{"formula": "CaSnO3 (calcium metastannate)", "sg": "R-3", "case": "Ag_Ca, 1 in 8", "xc": "GGA-PBEsol", "substitution energy [eV]": 7.13}
{"formula": "F6 Hg1 Na1 Rb2", "sg": "Fm-3m", "case": "In_Hg, 1 in 4", "xc": "MACE-MPA-0 (machine-learned potential)", "substitution energy [eV]": -6.09}